First-principles data

PBEsol predicts that substitutional Ti at the Σ5(210)[001] symmetric tilt grain boundary in fcc Cu (GB area per Ti atom 0.14 nm², pulled perpendicular to the GB at 0 K with Poisson contraction suppressed, GBs spaced 12 Å apart in a 30-site bicrystal of minimum transverse size 3.6 Å) (remark: not checked against measurements; the boundary with Ti rearranged before its highest stress) has a segregation-induced change in ideal GB tensile strength relative to the clean GB of -11.5 %.